Q: What does HSE06 ΔSCF on r2SCAN+rVV10 geometries give for a surface Hf atom (bonded to 6 O, and to N of the adsorbate; 1.8 Å below the adsorbate-free surface's top heavy atom) beside intact adsorbed tBuNH2 on hydroxylated (-111) surface of monoclinic HfO2 with 2.3 terminal and 2.3 bridging OH groups per nm² (coverage = 0.76/nm2) (remark: its lab check passed, but had no case like this; less sure for a transition metal in a compound)?
A: The Hf 4f7/2 core-level shift with respect to the substrate line is 0.15 eV.